With r2SCAN, we obtain for NbN on AlN(10-10) a γ$_{int}$ of 1.29 J m⁻².

Calculations on Cu3AsSe2S2 (Fmm2) with r2SCAN yield an rms atomic displacement of copper per Cartesian direction at 0 K of 0.052 Å, an rms atomic displacement of arsenic per Cartesian direction at 0 K of 0.041 Å, an rms atomic displacement of selenium per Cartesian direction at 0 K of 0.043 Å and an rms atomic displacement of sulfur per Cartesian direction at 0 K of 0.052 Å.

With r2SCAN+U shifted to the HSE06 gap, we obtain for CaV$_4$O$_4$(PO$_4$)$_4$ (#2) an α$_{direct}$ at λ = 589 nm of 6.3 per μm.

Calculations on a native Sr interstitial (Sr$_{\mathrm{i}}$) in strontium titanium nitride (Sr$_5$Ti$_2$N$_6$) (#15) (in the growth environment that most promotes this defect) with r2SCAN with HSE06 band edges (remark: further charges may be stable) yield a defect formation enthalpy with the Fermi energy at midgap of 0.49 eV.

Calculations on Ir-193 Mossbauer data on intermetallic Ba$_8$Ir$_2$Au (#12) with r2SCAN yield an Ir Mössbauer ΔE$_Q$ of -1.77 mm/s, a principal component of the electric field gradient at the iridium site of -11.3 ×10²¹ V/m² and an asymmetry parameter of the electric field gradient at Ir of 0.33.

Calculations on strontium vanadium fluoride (SrV$_2$F$_6$) (#162) with r2SCAN with spin–orbit coupling yield an anisotropy constant K of 0.091 MJ/m³ and a magnetic anisotropy energy (MAE) of 0.038 meV per magnetic atom.

With r2SCAN with spin–orbit coupling, we obtain for intermetallic CrZn$_8$ (#139) a m$_{orb}$(Cr) for M ∥ c of -0.015 Bohr magnetons and a local orbital moment on Cr for spin quantisation along the a axis of -0.018 Bohr magnetons.

With r2SCAN, we obtain for rubidium gold oxide (Rb$_6$Au$_3$O) (#148) a principal component of the electric field gradient at the gold site of -2.78 ×10²¹ V/m², an asymmetry parameter of the electric field gradient at Au of 0.40, an Au quadrupolar coupling constant C$_Q$ (absolute value) of 36.7 MHz and an Au NQR frequency ν$_{NQR}$ (highest line) of 18.9 MHz.